Calculated properties

| Crystal | Space group | Theory | ΔE_mix vs. P4/mmm LaRu2Al2B and P4/mmm LaRu2In2B [meV/atom] |
|---|---|---|---|
| Al1 B1 In1 La1 Ru2 | P4mm, no. 99 | PET-MAD-S 1.6 (machine-learned potential) | -26.85 |